DFT results

At the PBEsol on rescaled r2SCAN geometries level, an extra O atom in amorphous Ti38B25N37 (in one cell, at the highest saddle of the easiest endless path, with nearby atoms Ti 1.82, Ti 1.85, Ti 1.91 Å away, without zero-point energy) (remark: not checked against measurements; for H in metallic glasses such barriers are mostly above the measured ones; a learned potential made the glass) shows a permeation activation energy E_P per atom relative to O2 gas in its triplet state of -0.77 eV.
At the r2SCAN level, an excess oxygen atom in a-Ni50Ta50 (in one cell, at the highest saddle of the easiest endless path, with nearby atoms Ni 1.88, Ta 2.05, Ta 2.07, Ta 2.15, Ta 2.59 Å away, without zero-point energy) (remark: not checked against measurements; for H in metallic glasses such barriers are mostly above the measured ones; a learned potential made the glass) shows a permeation activation energy E_P per atom relative to O2 gas in its triplet state of -1.89 eV and a diffusivity activation energy (E_a) of 2.06 eV.
At the PBEsol on rescaled r2SCAN geometries level, an extra C atom in amorphous Ta4N (mean over cells, without zero-point energy) (remark: not checked against measurements; a cell of the glass isn't fully settled; the settled glass's own saddles weren't calculated, which makes the barrier unsure; for H in metallic glasses such barriers are mostly above the measured ones; a learned potential made the glass) shows a permeation activation energy per atom relative to diamond of 0.90 eV.
At the PBEsol on rescaled r2SCAN geometries level, an excess fluorine atom in a-TaC (one supercell, rate-limiting saddle of the lowest-barrier percolating path, Ta at 1.97 and 2.12 Å and C at 2.15 Å nearby, without ZPE) (remark: not checked against measurements; an unconverged hop may be higher; for H in metallic glasses such barriers are mostly above the measured ones; a learned potential made the glass) shows a permeation activation energy E_P per atom with respect to F2 gas of -0.01 eV.
At the RPBE on rescaled r2SCAN geometries level, an excess argon atom in a-TaN (zero-point energy omitted, average of the model structures) (remark: not checked against measurements; a saddle's energy may be too low, if the glass itself settled; leaves out a cell with no converged saddle; for H in metallic glasses such barriers are mostly above the measured ones; a learned potential made the glass) shows an activation energy for argon permeation per atom, relative to the gas of 8.86 eV and a diffusivity activation energy (E_a) of 5.04 eV.
According to PBEsol on rescaled r2SCAN geometries, an extra C atom in amorphous Ta50N32O18 (mean over cells, without zero-point energy) (remark: not checked against measurements; a cell of the glass isn't fully settled; the settled glass's own saddles weren't calculated, which makes the barrier unsure; leaves out a cell with no converged saddle; for H in metallic glasses such barriers are mostly above the measured ones; a learned potential made the glass) has a permeation activation energy per atom relative to diamond of 2.47 eV.
According to RPBE on rescaled r2SCAN geometries, an excess carbon atom in a-Ir45Ta55 (in one cell, at the highest saddle of the easiest endless path, with nearby atoms Ta 2.05, Ir 2.06, Ta 2.08, Ta 2.16 Å away, without zero-point energy) (remark: not checked against measurements; for H in metallic glasses such barriers are mostly above the measured ones; a learned potential made the glass) has a permeation activation energy per atom relative to diamond of 1.44 eV and a diffusivity activation energy (E_a) of 3.13 eV.